First-principles data

PET-OMat-S (machine-learned potential) gives tetragonal Co2Fe2PtNi3 (I4mm, No. 107) a bulk elastic modulus of 179 GPa.